DFT results

We ran hybrid DFT (HSE06) on ordered CdS0.75Se0.25 (space group Cm) and found that its unit cell dimension a is 15.54 Å, its cell length b is 4.216 Å, its cell length c is 7.302 Å, its ρ is 4.912 g/cm³, its mean nearest-neighbour (NN) spacing is 2.564 Å and its conventional-cell β is 118.0 °. When FeRh4 (space group I4/mmm) is calculated with DFT (PBEsol), the unit cell dimension a is 2.661 Å, the cell length c is 18.46 Å, the ρ is 11.88 g/cm³, the mean nearest-neighbour (NN) spacing is 2.608 Å and the mean interatomic distance between iron and its 12 nearest neighbouring atoms is 2.603 Å. When Cu3Pd2 (space group C2/m) is calculated with DFT (r2SCAN), the unit cell dimension a is 8.219 Å, the cell length b is 3.752 Å and the cell length c is 5.825 Å. We ran DFT (r2SCAN) on Pb_Pt (next to 3 Al and 5 Ru) in Al4NiPt4Ru3 (space group Cm) (sublattice concentration 1/12) and found that its unit cell dimension a is 6.785 Å, its cell length b is 3.949 Å, its cell length c is 15.44 Å, its average nearest-neighbor distance at the 8-coordinate dopant site is 2.833 Å and its ΔV_atom/V_atom is 2.114 %. We ran DFT (r2SCAN) on Ga3RhIr2Zr3 (space group P-62m) and found that its unit cell dimension a is 7.211 Å, its cell length c is 3.411 Å, its ρ is 10.49 g/cm³, its mean nearest-neighbour (NN) spacing is 2.666 Å and its shortest nearest-neighbor distance is 2.568 Å. When Gd substituting for Ti in Ti2C (space group I41/amd) (1 in 16) is calculated with DFT (PBEsol), the unit cell dimension a is 6.115 Å, the cell length c is 8.644 Å, the average nearest-neighbor distance at the 3-coordinate dopant site is 2.375 Å and the ΔV_atom/V_atom is 3.472 %. We ran DFT (r2SCAN) on Mn_Ti in Zn2Ir4TiHf (space group P4/mmm) (sublattice concentration 1/4) and found that its unit cell dimension a is 4.354 Å, its cell length c is 6.193 Å, its average nearest-neighbor distance at the 8-coordinate dopant site is 2.634 Å and its ΔV_atom/V_atom is -0.342 %. When K_Sr in SnSr2O4 (space group P42/ncm) (sublattice concentration 1/8) is calculated with DFT (r2SCAN), the unit cell dimension a is 5.784 Å, the cell length c is 12.57 Å, the average nearest-neighbor distance at the 7-coordinate dopant site is 2.790 Å and the ΔV_atom/V_atom is 0.951 %.